| Compound | Space group | System | Theory | Remark | Result |
|---|---|---|---|---|---|
| SrSbS₂F | P1̄ | O_F defect, site 2i at 0.5 0.25 1.0 | HSE06 | - | E(+2/+1) - E_VBM 0.16 eV; E_CBM - E(+2/+1) 1.90 eV |
| sodium neodymium oxide (NaNdO₂) | I4₁/amd | (101) face, terminated by Na over O | r2SCAN | - | vertical relaxation of surface sodium (negative towards the centre of the slab) -0.11 Å |
| zinc indium gallium oxide (ZnInGaO₄) | R3m | Fe_Ga defect | HSE06 | - | E(+1/0) - E_VBM 0.64 eV; E_CBM - E(+1/0) 2.39 eV |
| calcium palladium titanium oxide (CaPd₃Ti₄O₁₂) | Im3̄ | (310) face, terminated by 2 Pd (out of Pd₂Ti₂) over 3 O, from the bulk band edges | HSE06 | - | ionisation energy 6.25 eV |
| hexagonal Li3P | P63/mmc | (10-10) surface, ending in half a plane of Li over Li2P, from the bulk band edges | r2SCAN | - | ionisation energy 3.07 eV |
| (101̄0)-oriented low-pressure Mg₃BN₃ surface | - | terminated by Mg₂N over Mg₂B₂N₄, from the bulk band edges | r2SCAN | - | ionisation energy 4.05 eV |
| As2Se3 | C2/m | Se vacancy, site 4i at 0.47 0 0.71 | r²SCAN+rVV10 with HSE06 band edges | further charges may be stable | zero-phonon line for hole capture in charge state +1 0.66 eV; Franck–Condon relaxation energy on hole trapping by the +1 charge state 0.53 eV; mean energy of the phonons coupled to hole capture by a centre of charge +1 11 meV; lower-bound estimate of the Huang–Rhys parameter S for hole trapping in charge state +1 47.2; classical energy barrier for hole capture by multiphonon emission at charge +1 0.01 eV |
| (001)-oriented K₃NS₂O₆·H₂O surface | P1̄ | terminated by H over KO, from the bulk band edges | HSE06 | - | electron affinity 0.33 eV |
| BaSb₂O₆ | P3̄1m | Oᵢ defect | r²SCAN with HSE06 band edges | - | zero-phonon line (ZPL) for electron capture at q = +1 3.14 eV; lattice relaxation energy for electron capture by the +1 charge state 1.46 eV; average phonon energy ⟨ħω⟩ for electron trapping at a defect of charge +1 78 meV; classical CC-diagram barrier to nonradiative electron trapping by a defect of charge +1 0.49 eV; luminescence peak if a centre of charge +1 captures an electron radiatively 1.68 eV; spectral width of the emission at T = 300 K (e⁻ capture, initial q = +1) 0.83 eV |
| hafnium telluride (HfTe₃) | P2₁/m | (100) face, terminated by Te over Hf | r²SCAN+rVV10 | - | specific surface energy 0.36 J/m2 |
| lanthanum iridium silicide (LaIr₃Si₇) | R3̄c | (0001) face, terminated by half a plane of La over 3 Si, from the bulk band edges | HSE06 | - | electron affinity 3.51 eV |
| vanadium telluride (V₅Te₄) | C2/m | (001) face, terminated by Te over V | r2SCAN | - | local magnetic moment of the topmost V atoms 2.29 μ_B |